{"formula": "La6Sb3As2Te", "sg": "C2/m", "xc": "r²SCAN+rVV10", "shear modulus G [GPa]": 36.7, "E-modulus [GPa]": 92.1, "Poisson ratio": 0.26, "calculated density [g/cm³]": 6.24, "incompressibility K [GPa]": 62.8, "elastic anisotropy index Aᵁ": 1.4}
{"formula": "Ba6Ga2O", "sg": "P21/c", "xc": "DFT (r2SCAN)", "shear modulus G [GPa]": 10.3, "E-modulus [GPa]": 26.1, "Poisson ratio": 0.26, "calculated density [g/cm³]": 4.68, "incompressibility K [GPa]": 18.1, "elastic anisotropy index Aᵁ": 0.32}
{"formula": "Ru3IrGa4", "sg": "Pmmm", "xc": "DFT (r2SCAN)", "shear modulus G [GPa]": 103, "E-modulus [GPa]": 269, "Poisson ratio": 0.31, "calculated density [g/cm³]": 11.9, "incompressibility K [GPa]": 231, "elastic anisotropy index Aᵁ": 0.09}
{"formula": "BaYPd2As2", "sg": "P-3m1", "xc": "DFT (r2SCAN)", "shear modulus G [GPa]": 35.9, "E-modulus [GPa]": 94.4, "Poisson ratio": 0.31, "calculated density [g/cm³]": 7.08, "incompressibility K [GPa]": 80.9, "elastic anisotropy index Aᵁ": 0.46}
{"formula": "NiSnO3", "sg": "R-3", "xc": "r²SCAN+U", "shear modulus G [GPa]": 82.9, "E-modulus [GPa]": 216, "Poisson ratio": 0.30, "calculated density [g/cm³]": 6.71, "incompressibility K [GPa]": 181, "elastic anisotropy index Aᵁ": 0.07}
{"formula": "BiZn2ScO6", "sg": "R3", "xc": "DFT (r2SCAN)", "shear modulus G [GPa]": 69.0, "E-modulus [GPa]": 182, "Poisson ratio": 0.32, "calculated density [g/cm³]": 6.85, "incompressibility K [GPa]": 165, "elastic anisotropy index Aᵁ": 0.07}
{"formula": "V2Pt9Al", "sg": "P4/mmm", "xc": "DFT (r2SCAN)", "shear modulus G [GPa]": 105, "E-modulus [GPa]": 278, "Poisson ratio": 0.32, "calculated density [g/cm³]": 17.7, "incompressibility K [GPa]": 253, "elastic anisotropy index Aᵁ": 0.22}
{"formula": "Ta2Fe", "sg": "I4/mmm", "xc": "DFT (r2SCAN)", "shear modulus G [GPa]": 84.7, "E-modulus [GPa]": 224, "Poisson ratio": 0.32, "calculated density [g/cm³]": 14.7, "incompressibility K [GPa]": 207, "elastic anisotropy index Aᵁ": 0.14}